DFT (PBEsol) predicts that monoclinic Fe5Co3NiPd [Cm] has a ΔHf of 0.05 eV atom⁻¹.
DFT (PBEsol) gives RhSbO4 [I41md] a ΔHf of -1.17 eV atom⁻¹.
hybrid DFT (HSE06) predicts that orthorhombic Ni6Cu5Al [Immm] (remark: doubtful: it includes the strain energy of another functional's geometry) has a ΔHf of -0.01 eV atom⁻¹.
vdW-DF-C09 predicts that monoclinic YBiO4 [C2/c] (remark: doubtful: it includes the strain energy of another functional's geometry) has a ΔHf of -2.20 eV atom⁻¹.
DFT (PBEsol) gives monoclinic Pb2Sn2HgS5 [Cm] a ΔHf of -0.44 eV atom⁻¹.
vdW-DF3-opt1 predicts that In3Al2P5 [Cm] (remark: doubtful: it includes the strain energy of another functional's geometry) has a ΔHf of -0.38 eV atom⁻¹.
AM05 gives orthorhombic CoNiInSb [Pmma] (remark: doubtful: it includes the strain energy of another functional's geometry) a ΔHf of -0.08 eV atom⁻¹.
hybrid DFT (HSE06) gives tetragonal SrPd4In6 [I-42m] (remark: doubtful: it includes the strain energy of another functional's geometry) a ΔHf of -0.65 eV atom⁻¹.
SG4 predicts that trigonal Hf2VCN2 [P3m1] (remark: doubtful: it includes the strain energy of another functional's geometry) has a ΔHf of -1.37 eV atom⁻¹.
vdW-DF-C09 predicts that trigonal Co3Ni5Cu2 [P3m1] (remark: doubtful: it includes the strain energy of another functional's geometry) has a ΔHf of 0.02 eV atom⁻¹.
DFT (r2SCAN) gives Au2Ga2Sn [P63/mmc] a ΔHf of -0.20 eV atom⁻¹.
OFR2 gives trigonal potassium hexachloroniobate(IV) [P-3m1] (remark: doubtful: it includes the strain energy of another functional's geometry) a ΔHf of -1.73 eV atom⁻¹. In experiments on K2NbCl6 (Fm-3m), the formation enthalpy is -1594 kJ/mol.
DFT (PBEsol) predicts that Ba2MgAgAl4 [C2/m] has a ΔHf of -0.14 eV atom⁻¹.
r2SCAN+D3(BJ) gives a free-standing 2D crystal of triclinic Bi4Sb2S2Te7 [P1] (layer number N = 1) (remark: doubtful: it includes the strain energy of another functional's geometry) a ΔHf of -0.18 eV atom⁻¹.
SG4 predicts that monoclinic Cd2Ga8Sb8TeS [Pm] has a ΔHf of -0.13 eV atom⁻¹.
r2SCAN+rVV10 gives triclinic Pb2Bi2AsPO10 [P1] a ΔHf of -1.72 eV atom⁻¹.
RPA@r2SCAN gives rhombohedral Li2MgCoF6 [R3] a ΔHf of -3.05 eV atom⁻¹.
vdW-DF-cx gives Li2TeCl6 [P-31m] (remark: doubtful: it includes the strain energy of another functional's geometry) a ΔHf of -1.30 eV atom⁻¹.
SOGGA gives triclinic Ta8PdPt [P-1] a ΔHf of -0.19 eV atom⁻¹.
r2SCAN+rVV10 gives tetragonal Ba2TiSnO6 [P4/mmm] a ΔHf of -3.06 eV atom⁻¹.
r2SCAN+SOC gives tetragonal RhPt4Al5 [P4/m] (remark: doubtful: it includes the strain energy of another functional's geometry) a ΔHf of -0.98 eV atom⁻¹.
DFT (PBEsol) predicts that tetragonal Ca4GeTe4S [I4] has a ΔHf of -1.38 eV atom⁻¹.
mBEEF predicts that rhombohedral Li4ZnN2 [R-3m] (remark: doubtful: it includes the strain energy of another functional's geometry) has a ΔHf of -0.52 eV atom⁻¹.
hybrid DFT (HSE06) predicts that kotulskite (palladium monotelluride) (remark: doubtful: it includes the strain energy of another functional's geometry) has a ΔHf of -0.47 eV atom⁻¹. In the lab, it shows a formation enthalpy of -37.7 kJ/mol (kotulskite, 298.15 K).